Computed values

AgAlGaS3Br in Cm, 1 + 1 superlattice; r²SCAN; formation energy per atom -0.93 eV/atom
TiVB2 in P21/c, 2 + 2 superlattice; GGA-PBEsol; formation energy per atom -0.88 eV/atom
InZrHfN in No. 10, 1/1 superlattice; vdW-DF2 (remark: doubtful: it includes the strain energy of another functional's geometry); formation energy per atom -0.92 eV/atom
AgRu4MoNbTi in No. 123, 1/1 superlattice; BLYP (remark: doubtful: it includes the strain energy of another functional's geometry); formation energy per atom -0.08 eV/atom
Pd2MnGe in No. 63; r²SCAN (remark: doubtful: it includes the strain energy of another functional's geometry); formation energy per atom -0.46 eV/atom
GaAlZnCoSc4 in No. 160, 1/1 superlattice; r²SCAN (remark: doubtful: it includes the strain energy of another functional's geometry); formation energy per atom -0.50 eV/atom
LiNaTaNbSe6 in Cm, 1 + 1 superlattice; AM05 (remark: doubtful: it includes the strain energy of another functional's geometry); formation energy per atom -0.63 eV/atom
Al2Co2Ru2NbTa in No. 115, 2/2 superlattice; optB88-vdW (remark: doubtful: it includes the strain energy of another functional's geometry); formation energy per atom -0.50 eV/atom
hafnium ditelluride in No. 186; r²SCAN; formation energy per atom -0.99 eV/atom
Ga2NiCo2CuFe2 in No. 115; r²SCAN (remark: doubtful: it includes the strain energy of another functional's geometry); formation energy per atom -0.14 eV/atom
RhCo2Ti in No. 123; r²SCAN; formation energy per atom -0.27 eV/atom
Cu4YLaLi2P4 in No. 164, 2/2 superlattice; HSE (remark: doubtful: it includes the strain energy of another functional's geometry); formation energy per atom -0.93 eV/atom